First-principles data

atomic H adsorbed on Si-terminated tetragonal MoSi2(112) precovered with 7.3 H per nm², 1.65 nm² cell; rev-vdW-DF2; shortest H–Mo bond length between adsorbate and surface: 1.75 Å